Simulation summary

With B3LYP-D4/C-PCM with 12 explicit outer waters, we obtain for the aqueous [Al(C2H5NO2)(OH)(H2O)4]²⁺ ion (octahedral, singlet, ligand bound by 1 carboxyl O, protonated at amine N; ligand, in any protonation state: glycinate) an average Al–O(carboxyl) bond length of 1.905 Å, a mean Al–O(hydroxo) distance of 1.827 Å, a mean Al–O(aqua) distance of 1.936 Å, a number of solute–H···OH₂ hydrogen bonds to the outer waters of 10 and a number of hydrogen bonds accepted from outer-sphere water molecules of 3.

With B3LYP-D4/C-PCM with 12 explicit outer waters, we obtain for aqueous [Al(C7H5O2)(H2O)5]²⁺ (octahedral, singlet, ligand bound by 1 carboxyl O; ligand, in any protonation state: benzoate) an average Al–O(carboxyl) bond length of 1.886 Å, a mean Al–O(aqua) distance of 1.914 Å, a number of solute–H···OH₂ hydrogen bonds to the outer waters of 9 and a number of hydrogen bonds accepted from outer-sphere water molecules of 3.